First-principles data

uncoated hexagonal La2O3 (0001), ordered monolayer of the phosphonic acid C12H27O3P (R-PO(OH)2 → RPO3H* + H*, R = dodecyl, H* on a surface anion), surface density 2.99 molecules per nm², 2 in each cell / BEEF-vdW on rev-vdW-DF2 geometries (remark: this kind of calculation missed its lab check; such changes were mostly too negative; protons moved, so the layer isn't quite the equation's product; includes a rearrangement of the surface) / change in work function on coating (the step in the vacuum level, with no band bending): -0.48 eV
amorphous indium gallium zinc oxide with an atomic ratio of In:Ga:Zn = 10:1:1, O atom (neighbours Ga at 1.84 Å (which has 4 O), Zn at 1.87 Å (4 O), In at 2.12 Å (5 O); 3.91 Å from the defect) at an O vacancy holding one H (charge -1; as H on metal; the missing O was bonded to 2 In and 1 Ga; nearest metals In at 1.6 Å, In at 2.1 Å, Ga at 2.4 Å, Zn at 3.6 Å and In at 3.9 Å) / LAK on r²SCAN geometries (remark: such values missed their lab check; a learned potential made the glass; it may ionize in a larger cell; metals trap two of the electrons, and in HSE06 such forms are almost never as stable as charge +1) / quadrupole coupling C_Q of ¹⁷O: 3.65 MHz / field-gradient asymmetry η: 0.39
α-quartz SiO2 (P3221), Ge on Si's site next to Mg on Si's site, in its lowest form at each charge / DD-r²SCAN (remark: not checked against measurements) / lowest principal value of the elastic dipole (positive if it expands the crystal) (charge -2, Fermi level at the valence band top): 0.9 eV / middle principal value of the elastic dipole (positive if it expands the crystal) (charge -2, Fermi level at the valence band top): 2.9 eV / highest principal value of the elastic dipole (positive if it expands the crystal) (charge -2, Fermi level at the valence band top): 7.6 eV
reaction 3 Rh(acac)3(g) + 4/3 Si3H8(g) → Rh3Si4(s) + 9 CH3CCH(g) + 9 CH2CO(g) + 5/6 H2(g) + 9 H2O(g), acac: acetylacetonate / ωB97M(2) with measured sublimation enthalpies and rev-vdW-DF2's formation energy of the solid (remark: the same calculation in ωB97M-V missed its lab check) / reaction enthalpy at 298 K: 18.66 eV
amorphous indium gallium zinc oxide with an atomic ratio of In:Ga:Zn = 3:1:1, O atom (neighbours Ga at 1.85 Å (which has 4 O), Ga at 1.88 Å (5 O), Ga at 1.99 Å (5 O)), quenched structure 7, no defects / r²SCAN ΔSCF (remark: not checked against measurements; a learned potential made the glass) / core-level O 1s binding-energy shift (relative to its element's mean in the defect-free film): 0.26 eV
niobium(IV) carbide (Fm-3m), vacancy-mediated migration of Cd, substituting for Nb, as a complex with a vacant Nb site / RPBE on r²SCAN geometries (remark: not checked against measurements; the ideal crystal is unstable in this method) / solute-vacancy binding energy (positive if they attract): -0.03 eV
amorphous In-Zn oxide (In:Zn = 1:2), Zn atom (bonded to 4 O; 3.41 Å from the defect) at an O vacancy (charge +2; the missing O was bonded to 2 In and 2 Zn; nearest metals In at 2.2 Å, Zn at 2.2 Å, In at 2.3 Å, Zn at 2.8 Å and Zn at 3.4 Å) / HSE06 on r²SCAN geometries (remark: such values missed their lab check; a learned potential made the glass) / quadrupole coupling C_Q of ⁶⁷Zn: 12.1 MHz
gallium(III) antimonide, Be atom occupying a Ga lattice site complexed with an interstitial H atom (Be_Ga–H_i), charge 0, C3v symmetry, local vibrational mode: the highest of 4, mainly a stretch of Sb-H / r²SCAN / share of the mode's kinetic energy (on the defect's H): 0.99 / angle of the motion from a ⟨111⟩ direction (for the defect's H): 0 degrees
α-aluminium oxide (R-3c), Ca atom occupying an Al lattice site complexed with a N atom occupying an O lattice site (Ca_Al–N_O), charge 0, C1 symmetry, atom: the defect's N, with 1 O, 3 Al and 1 Ca as neighbours / HSE06 at r²SCAN's lattice / single-atom (Einstein) wavenumber (stiffest axis, with all other atoms held): 765 cm-1
monoclinic hafnium dioxide, S atom occupying an O lattice site complexed with a Sc atom occupying a Hf lattice site (S_O–Sc_Hf), charge -1, on the O site with 3 Hf at 2.04 to 2.14 Å, atom: S with 1 Sc at 2.35 Å, 4 Hf at 2.37 to 3.15 Å and 8 O at 2.72 to 3.03 Å, part of the defect / r²SCAN ΔSCF (remark: such values missed their lab check, which had only other elements) / core-level S 2p binding-energy shift (relative to S on O's site at charge 0): -0.42 eV / initial-state part of the S 2p shift (relative to S on O's site at charge 0): -0.39 eV / final-state (screening) part of the S 2p shift (relative to S on O's site at charge 0): -0.03 eV
ZnO (wurtzite), Sc content 8.33% of cation sites, compensating cation vacancies 4.17% of cation sites, no applied stress, one quasirandom Zn42Sc4O48 supercell, lowest-energy route found for polarity inversion of 48 f.u., path unconstrained / DFT-LDA (remark: not checked against measurements) / switching barrier: 44.9 meV per formula unit
Ir (Fm-3m), Ti-H pair (Ti on Ir's site and interstitial H), 108-site supercell, 2.04 Å apart, sharing 4 host neighbours, H beside 5 Ir / r²SCAN / shortest H-Ir distance: 1.93 Å
isolated Pd adatom on the bare AlN(10-10) surface / transition-state theory on HSE06//r²SCAN+rVV10 with r²SCAN+rVV10's prefactor (remark: the same calculation in r2SCAN+rVV10 missed its lab check on barriers) / rate per path of hopping in the second easiest direction (25 °C): 0.16 s⁻¹ / rate per path of hopping in the second easiest direction (100 °C): 70 s⁻¹ / rate per path of hopping in the second easiest direction (250 °C): 73000 s⁻¹ / rate per path of hopping in the second easiest direction (400 °C): 3.5e+06 s⁻¹
a-InGaO (In:Ga = 1:5), In atom (bonded to 6 O; 3.07 Å from the defect) at interstitial H (charge +1; as a hydroxyl; nearest metals Ga at 2.4 Å, In at 2.6 Å, Ga at 2.7 Å, Ga at 2.9 Å and Ga at 3.0 Å) / LAK on r²SCAN geometries (remark: such values missed their lab check, which had only other elements; a learned potential made the glass) / quadrupole coupling C_Q of ¹¹⁵In: -179 MHz
an O vacancy near the interface of SiO2 on the polar faces of Al0.25Ga0.75N, 1.0 Å into the amorphous SiO2 from interface 1, the metal face, (0001), of Al0.25Ga0.75N against SiO2 / r²SCAN (remark: one site in one model; a metastable level in HSE06; the same calculation in HSE06 missed its lab check) / transition level above valence band of Al0.25Ga0.75N (+1/0): 1.37 eV
amorphous In-Ga-Zn oxide (In:Ga:Zn = 2:1:3), Ga atom (bonded to 4 O; 3.76 Å from the defect) at an O vacancy (charge 0; the missing O was bonded to 2 In and 2 Zn; nearest metals In at 1.3 Å, Zn at 2.1 Å, In at 2.4 Å, Zn at 3.1 Å and Zn at 3.1 Å) / r²SCAN (remark: not checked against measurements; a learned potential made the glass; with the core hole its sign may differ) / initial-state Ga 1s binding-energy shift (relative to its element's mean in the defect-free film): -0.21 eV / initial-state Ga 1s binding-energy shift (relative to the same atom without the defect): -0.10 eV
gaseous Al(NEt2)2, name: bis(diethylamido)aluminium / binary-encounter-Bethe (BEB) theory on G0W0 levels//ωB97X-D3(BJ) (remark: not checked against measurements) / total electron-impact ionization cross section at 50 eV: 31.3 Å² / total electron-impact ionization cross section at 70 eV: 32.7 Å² / total electron-impact ionization cross section at 100 eV: 31.4 Å² / total electron-impact ionization cross section at 200 eV: 24.5 Å² / total electron-impact ionization cross section at 500 eV: 14.2 Å² / total electron-impact ionization cross section at 1000 eV: 8.54 Å²
zirconium(IV) carbide (Fm-3m), interstitial W atom (W_i) / r²SCAN (remark: not checked against measurements) / solution energy (against bulk W): 8.52 eV
Ta(CH3O)(CH3)2Cl2 + CH3OH → Ta(CH3O)2(CH3)Cl2 + CH4 (gas-phase protonolysis) / ωB97M-V//ωB97X-D3(BJ) / Eckart tunneling factor at the highest transition state (100 °C): 2.7 / Eckart tunneling factor at the highest transition state (200 °C): 1.8 / Eckart tunneling factor at the highest transition state (300 °C): 1.5 / Eckart tunneling factor at the highest transition state (400 °C): 1.4
the gas-phase protolysis Al(CH3)2Cl + HBr → Al(CH3)BrCl + CH4 / r²SCAN-D4//ωB97X-D3(BJ) / reaction enthalpy at 298 K: -158.8 kJ/mol
zinc monoselenide, Si atom occupying a Zn lattice site (Si_Zn), net charge +2 e / GGA-PBEsol / on-site force constant of Si (in any direction): 12.7 eV/Å²
Ta(NtBu)(NEt2)3 adsorbed on hydroxylated bixbyite In2O3(111), with 3.4 bridging OH per nm², intact molecule, surface coverage 0.56 nm^-2 / r²SCAN+rVV10 / net Bader charge on the adsorbate: 0.02 e / vacuum level shift on adsorption: -0.24 eV
RhCl3 adsorbed on the mixed aluminum/rhodium-terminated (110) face of RhAl already covered with 7.9 CH3 species per square nanometer, 1.01 nm² surface supercell / rev-vdW-DF2 (remark: this method missed its lab check on clean surfaces; an adsorbed state may be short-lived) / adsorption energy (negative if bound): -2.00 eV
low-density non-crystalline InGaZnO4 (mass density 4.75 g/cm³), Zn atom (bonded to 4 O; 3.59 Å from the defect) at two interstitial H from a split H2 (charge 0; as one H on metal and a hydroxyl; the metals nearest to either H are Zn at 1.9 Å, In at 1.9 Å, Ga at 2.4 Å, In at 2.5 Å and Zn at 3.2 Å) / LAK on r²SCAN geometries (remark: such values missed their lab check; a learned potential made the glass) / quadrupole coupling C_Q of ⁶⁷Zn: -17.3 MHz